DFT results

Formula	System	Method	Remark	Change in defect formation energy at -1.5% volumetric strain under hydrostatic deformation, charge state -1, Fermi level at the VBM [meV]	Change in defect formation energy at +1.5% volumetric strain under hydrostatic deformation, charge state -1, Fermi level at the VBM [meV]	ΔE_form (-2% biaxial strain, (001) plane, q = -1, EF at VBM) [meV]	ΔE_form (+2% biaxial strain, (001) plane, q = -1, EF at VBM) [meV]	Change in defect formation energy at -1% strain under uniaxial stress along [100] for charge state -1, most favorable orientation, Fermi level at the VBM [meV]	Change in defect formation energy at +1% strain under uniaxial stress along [100] for charge state -1, most favorable orientation, Fermi level at the VBM [meV]
wurtzite GaN	interstitial N neighboring substitutional Al on the Ga site, in its lowest form at each charge	hybrid DFT (HSE06)	not checked against measurements	175	-172	450	-612	-17	-155